DFT results

r2SCAN predicts that Ba(BrO3)2·H2O (C2/c) has a field gradient Vzz (Ba) of 6.21 ×10²¹ V/m², a field gradient's asymmetry (Ba) of 0.68, a quadrupole coupling size (Ba) of 35.4 MHz, a highest NQR line (Ba) of 19.0 MHz, a field gradient Vzz (H) of 3.86 ×10²¹ V/m² and a field gradient's asymmetry (H) of 0.12.